DFT results

DFT-PBE run on HfTiN(100) (Pmn21), 9.4 Å thick finished: calculated energy band gap = 0.00 eV
DFT-r2SCAN run on PtNi3Si4 (Amm2) finished: D(E) averaged from about 0.4 eV below to about 0.4 eV above E_F = 0.256 states/eV per atom
r2SCAN+rVV10 run on WTaTe4 (P-6m2), iron at the tungsten position, 1 out of 4 finished: D(E) averaged from about 0.4 eV below to about 0.4 eV above E_F = 0.455 states/eV per atom, spin polarization around the Fermi energy = 20.27 %, total spin magnetic moment of the cell = 1.803 μB, highest spin moment of any atom = 2.694 μB
MACE-MPA-0 (machine-learned potential) run on ScIn2Cu3O6(010) (C2/m), 4.9 Å thick finished: surface energy per unit area = 0.92 J/m2
PET-MAD-S 1.6 (machine-learned potential) run on MgSb2 (P21/m) (remark: doubtful: it relaxed to a cell whose proportions differ from the given one's by over 8%) finished: volume = 30.4 A^3/atom
RPBE run on ordered Sc0.5Al0.5N (R-3m) finished: calculated energy band gap = 0.79 eV
SevenNet-0 (machine-learned potential) run on Ag3In2BiO6 (C2/m) finished: bulk elastic modulus = 93 GPa
vdW-DF-C09 run on Sn3S2Se4 (P-3m1), phosphorus at the sulfur position, 12.5% P substitution (remark: doubtful: the moment doesn't fit the electron count, so bands are partly filled on this k-mesh) finished: total spin magnetic moment of the cell = 0.787 μB, highest spin moment of any atom = 0.253 μB
DFT-r2SCAN run on MgHgS2 (P-4m2), neutral Mg interstitial, 32-atom cell, from the pure elements finished: E_f = 0.31 eV
DFT-PBEsol run on Ti2Zn3Rh3 (Fmmm) finished: calculated energy band gap = 0.00 eV
DFT-PBE run on NaGeN(11-20) (P63mc), 9.3 Å thick finished: surface energy per unit area = 0.67 J/m2
DFT-PBEsol run on AlIn3NSb3 (R3m), ε_biaxial = +1.2%, strain plane (0001) in the ordered-cell basis finished: unit cell dimension a = 8.587 Å, c-axis lattice parameter = 10.31 Å
WC run on Ta2O5 (Cmmm), (010) surface, 13.1 Å film finished: electron affinity χ = 4.76 eV [experiment: Ta2O5 (phase not stated): electron affinity 3.3 eV]
DFT-PBEsol run on CuAu3 (Pm-3m) finished: unit cell dimension a = 3.973 Å, volumetric mass density = 17.32 g cm⁻³, average distance from each atom to its closest neighbor = 2.810 Å, shortest interatomic distance = 2.810 Å [experiment: a = 3.985 Å (cP4)]
GFN1-xTB (tight binding) run on HfGeSi4N8 (I-4) finished: bulk elastic modulus = 172 GPa
DFT-PBEsol run on LaIrGe3 (I4mm) finished: D(E) averaged from about 0.4 eV below to about 0.4 eV above E_F = 0.315 states/eV per atom